First-principles data

monoclinic V8NiPd3 (C2/m, monoclinic); DFT (r2SCAN); mean Pd–neighbor distance (12 nearest neighbors) 2.697 angstrom; mean Ni–neighbor distance (12 nearest neighbors) 2.681 angstrom
orthorhombic Ag2PdPt5 (Amm2, orthorhombic); DFT-PBEsol; mean Pd–neighbor distance (12 nearest neighbors) 2.787 angstrom